First-principles data

Task: estimate the HSE06 on r2SCAN geometries result for magnesium interstitial in amorphous WO₃ (total charge +2, EF halfway between the band edges, sample mean over cells with the metal at each cell's lowest-energy site) (remark: not checked against measurements; a learned potential made the glass).
Answer: solution energy (atomic Mg reference) -8.85 eV

Q: What does PBE0-D3(BJ) on r2SCAN+rVV10 geometries give for the reaction C-C + HBr → C-Br + H-C of one molecule with one C-C bond in a-C:H with a hydrogen content of 36 at.% (simulation cell C₉₆H₅₄) (d(C–C) = 1.57 Å for a single typical bond, attacked C: 1 H, 3 C, leaving C: 4 C at 98/104/121° to the bond) (remark: the glass is a bond-switching model; the highest of 2 saddles; the product is barely a minimum)?
A: The computed Eg (Γ point, TS) is 3.01 eV.